First-principles data

Formula  Symmetry  Method  Wulff area fraction of the main facet family from slabs relaxed with a machine-learning potential but not with DFT [%]  Elongation of the Wulff construction from slabs optimized with a machine learning interatomic potential but not with DFT  Wulff particle sphericity Ψ (surface slabs relaxed by a machine-learning force field, not DFT)
C2IPSc4  R-3m  a learned potential, on slabs that it relaxed and DFT didn't  56  1  0.69